First-principles data

Crystal	Space group	System	Functional	Remark	Result
Nb2Sn2PtS10	No. 8	+3% [001]/[010] shear strain	PBE+D3(BJ)	doubtful: the cells may differ in a second way, such as a distortion that only some of them made, so their differences needn't come from the stated change	strain-induced change in total energy 0.862 meV/atom; shearing stress 0.891 GPa
VScBa2N4	No. 99	biaxially strained by -3.6% in the (100) plane	PET-OMAD-S (machine-learned potential)	-	strain-induced change in total energy 14.81 meV/atom; average in-plane stress (tensile positive) -4.682 GPa
SnCO4	No. 9	biaxially strained by -2% in the (001) plane	PET-MAD-S 1.6+D3(BJ) (machine-learned potential)	-	strain-induced change in total energy 3.488 meV/atom; average in-plane stress (tensile positive) -2.385 GPa
TiWO4	No. 65	biaxially strained by +1% in the (010) plane	r²SCAN	doubtful	strain-induced change in total energy 4.329 meV/atom
ordered Sn0.5Si0.5O2	No. 7	biaxially strained by -2% in the (001) plane	DFT-LDA	-	strain-induced change in total energy 3.051 meV/atom; average in-plane stress (tensile positive) -1.262 GPa
monoclinic nickel diphosphide	No. 15	+1.6% (100) biaxial strain, out-of-plane dimension fixed	MACE-MPA-0+D3(BJ) (machine-learned potential)	-	strain-induced change in total energy 10.17 meV/atom; average in-plane stress (tensile positive) 6.877 GPa
Pb5S2Se3	R-3m	+1% uniaxial strain along [11-20]	DFT-LDA	-	strain-induced change in total energy 0.544 meV/atom; axial stress under uniaxial loading (tensile positive) 0.671 GPa
GdLaO2S	No. 156	+1.5% [11-20] uniaxial strain	MACE-MPA-0 (machine-learned potential)	-	strain-induced change in total energy 1.569 meV/atom; axial stress under uniaxial loading (tensile positive) 1.791 GPa
Sn3GeSi2	No. 156	+1% (10-10) biaxial strain, out-of-plane dimension fixed	SevenNet-l3i5 (machine-learned potential)	-	strain-induced change in total energy 1.959 meV/atom; average in-plane stress (tensile positive) 1.087 GPa
thortveitite-type indium pyrosilicate	-	biaxially strained by +0.75% in the (100) plane	PBE+D3(BJ)	-	strain-induced change in total energy 0.881 meV/atom; average in-plane stress (tensile positive) 1.510 GPa
ZnGeN2 (zinc germanium dinitride)	No. 156	+1.6% [11-20] uniaxial strain	DFT-LDA	-	strain-induced change in total energy 1.878 meV/atom; axial stress under uniaxial loading (tensile positive) 3.317 GPa
Rb2SiF6 (rubidium silicofluoride)	No. 225	-0.5% [111] uniaxial strain	vdW-DF	-	strain-induced change in total energy 0.057 meV/atom; axial stress under uniaxial loading (tensile positive) -0.169 GPa
SrSnO3 (strontium tin oxide)	No. 74	biaxially strained by -0.75% in the (001) plane	GGA-PBE	-	strain-induced change in total energy 1.371 meV/atom; average in-plane stress (tensile positive) -1.994 GPa
FeTiTe4	No. 10	-3% (100) biaxial strain, out-of-plane dimension fixed	rVV10	doubtful	strain-induced change in total energy 15.62 meV/atom
Ba2TiSnO6	P4/mmm	-1% biaxial strain in the (100) plane	PET-OMat-S+D3(BJ) (machine-learned potential)	-	strain-induced change in total energy 2.778 meV/atom; average in-plane stress (tensile positive) -3.339 GPa
MoZrHfN3	No. 156	biaxially strained by -1.2% in the (0001) plane	MACE-MPA-0 (machine-learned potential)	-	strain-induced change in total energy 4.621 meV/atom; average in-plane stress (tensile positive) -5.458 GPa
Rb2Mg8YLuSb8	C2/m	-2% biaxial strain in the (001) plane	GGA-PBEsol	-	strain-induced change in total energy 5.775 meV/atom; average in-plane stress (tensile positive) -1.630 GPa
Mo5WC6	No. 38	-0.5% [001] uniaxial strain	MACE-MPA-0 (machine-learned potential)	-	strain-induced change in total energy 0.370 meV/atom; axial stress under uniaxial loading (tensile positive) -2.299 GPa
Al2Mg3N4	No. 15	+1.5% [001] uniaxial strain	PBE+D3(BJ)	-	strain-induced change in total energy 0.974 meV/atom; axial stress under uniaxial loading (tensile positive) 2.041 GPa
Ni2Fe3	No. 123	biaxially strained by +2% in the (001) plane	PET-OMat-S (machine-learned potential)	-	strain-induced change in total energy 5.508 meV/atom; average in-plane stress (tensile positive) 3.745 GPa
ordered Zr0.5Ti0.5O2	No. 65	+2% [100] uniaxial strain	GGA-PBEsol	-	strain-induced change in total energy 5.005 meV/atom; axial stress under uniaxial loading (tensile positive) 6.912 GPa
Mo3NbS8	No. 44	+2.4% (010) biaxial strain, out-of-plane dimension fixed	PBE+D3(BJ)	-	strain-induced change in total energy 16.32 meV/atom; average in-plane stress (tensile positive) 5.913 GPa
InP (indium monophosphide)	-	under uniaxial strain of -2.25% in the [110] direction, other dimensions fixed	PET-OMat-S (machine-learned potential)	-	strain-induced change in total energy 4.562 meV/atom; axial stress under uniaxial loading (tensile positive) -2.494 GPa
NiFe	R-3m	+1.5% biaxial strain in the (0001) plane	GGA-PBEsol	doubtful	strain-induced change in total energy 5.846 meV/atom
MnCdTe2	No. 8	+2.25% [100]/[010] shear strain	SevenNet-0+D3(BJ) (machine-learned potential)	-	strain-induced change in total energy 0.249 meV/atom; shearing stress 0.130 GPa
Ru (elemental ruthenium)	-	biaxially strained by +1% in the (0001) plane	CHGNet 0.3.0 (machine-learned potential)	-	strain-induced change in total energy 2.932 meV/atom; average in-plane stress (tensile positive) 3.702 GPa
Mo2WNbSe8	No. 25	biaxially strained by -1.5% in the (010) plane	PBE+D3(BJ)	-	strain-induced change in total energy 6.682 meV/atom; average in-plane stress (tensile positive) -3.435 GPa
AgSc2GeN4	No. 187	+0.75% [0001]/[11-20] shear strain	SevenNet-0 (machine-learned potential)	-	strain-induced change in total energy 0.122 meV/atom; shearing stress 0.387 GPa
PbSn2Si	No. 25	under uniaxial strain of +2.25% in the [010] direction, other dimensions fixed	PET-OMAD-S (machine-learned potential)	-	strain-induced change in total energy 3.409 meV/atom; axial stress under uniaxial loading (tensile positive) 1.483 GPa
Si	C2/m	-0.8% biaxial strain in the (001) plane	GGA-PBEsol	-	strain-induced change in total energy 1.329 meV/atom; average in-plane stress (tensile positive) -1.270 GPa
ordered Cd0.5Hg0.5S0.25Te0.75	No. 6	biaxially strained by +2.4% in the (100) plane	PBE+D3(BJ)	-	strain-induced change in total energy 3.589 meV/atom; average in-plane stress (tensile positive) 0.711 GPa
HfS2 (hafnium(IV) sulfide)	-	2D sheet, uniaxially strained by +2% along a shortest lattice vector	GGA-PBE	-	strain-induced change in total energy 3.381 meV/atom; in-plane uniaxial stress (+ tensile, − compressive) 1.464 N/m